DFT results

Crystal & Space group & Functional & Result \\
\hline
AlMnRb$_{2}$Se$_{4}$ & Fddd, no. 70 & r2SCAN+rVV10 & electric field gradient V$_{zz}$ at Rb 3.18 ×10²¹ V/m²; quadrupole asymmetry parameter for rubidium 0.45; unsigned quadrupole coupling constant (QCC) of Rb 10.2 MHz; highest nuclear quadrupole resonance frequency of rubidium 5.30 MHz; electric field gradient V$_{zz}$ at Mn 0.50 ×10²¹ V/m²; quadrupole asymmetry parameter for manganese 0.69 \\
monoclinic AuSbO$_{4}$ & C2/c, no. 15 & r2SCAN shifted to the HSE06 gap & direct optical absorption onset E$_{onset}$ at 1 μm⁻¹ 3.83 eV; calculated optical absorption onset relative to E$_{g}$ 0.08 eV; direct optical absorption onset E$_{onset}$ at 10 μm⁻¹ 3.90 eV; absorption coefficient at 589 nm from direct transitions 0.00 per μm; ideal solar cell efficiency η (thickness L = 0.5 μm, direct absorption) 0.2 % \\
monoclinic Na$_{3}$Ca(CO$_{3}$)(PO$_{4}$) & P2$_{1}$/m, no. 11 & r2SCAN meta-GGA & C–O nearest-neighbor distance 1.29 Å; P–O nearest-neighbor distance 1.54 Å; Ca–O nearest-neighbor distance 2.26 Å; Na–O nearest-neighbor distance 2.33 Å \\
YMn4Si2 & Cmmm & r2SCAN meta-GGA & mean atoms-in-molecules (AIM) basin volume for Y 14.9 Å³; mean atoms-in-molecules (AIM) basin volume for Mn 13.7 Å³; mean atoms-in-molecules (AIM) basin volume for Si 19.6 Å³ \\
LaPdGeP & P4/nmm & r2SCAN meta-GGA & mean atoms-in-molecules (AIM) basin volume for La 21.9 Å³; mean atoms-in-molecules (AIM) basin volume for Pd 20.0 Å³; mean atoms-in-molecules (AIM) basin volume for Ge 16.6 Å³; mean atoms-in-molecules (AIM) basin volume for P 27.4 Å³ \\
hexagonal Ti$_{4}$HgGaN$_{2}$ & P-6m2, no. 187 & r2SCAN meta-GGA & interband ε$_{2}$ at 3 eV 13; interband ε$_{2}$ at 5 eV 12 \\
tetragonal Sc$_{4}$MgCo$_{3}$ & P4/mmm, no. 123 & r2SCAN meta-GGA & mean atoms-in-molecules (AIM) basin volume for Sc 12.2 Å³; mean atoms-in-molecules (AIM) basin volume for Mg 22.4 Å³; mean atoms-in-molecules (AIM) basin volume for Co 23.4 Å³ \\
BaAg2S2 & P-3m1 & r2SCAN meta-GGA & electric field gradient V$_{zz}$ at Ag 0.82 ×10²¹ V/m²; quadrupole asymmetry parameter for silver 0.00; electric field gradient V$_{zz}$ at Ba -1.80 ×10²¹ V/m²; quadrupole asymmetry parameter for barium 0.00; unsigned quadrupole coupling constant (QCC) of Ba 10.3 MHz; highest nuclear quadrupole resonance frequency of barium 5.14 MHz \\
cubic NaCu$_{3}$VS$_{4}$ & P-43m, no. 215 & r2SCAN meta-GGA & calculated energy band gap 0.0 eV \\
monoclinic Cs$_{2}$VH$_{4}$F$_{10}$ & P2$_{1}$/c, no. 14 & r2SCAN+U & H–F nearest-neighbor distance 0.96 Å; V–F nearest-neighbor distance 1.79 Å; Cs–F nearest-neighbor distance 3.08 Å \\
Ca4Rh & I41/amd & r2SCAN meta-GGA & λ$_{dip}$ (reflectance) 490 nm; dip reflectivity R$_{dip}$ 44 % \\
monoclinic Ba$_{3}$Au$_{2}$Si$_{4}$ & C2/m, no. 12 & r2SCAN meta-GGA & modulus of elasticity in shear 32.2 GPa; elastic modulus 81.8 GPa; Poisson's ratio 0.27; theoretical density 6.34 g/cc; bulk modulus B 59.0 GPa; universal elastic anisotropy index 0.17 \\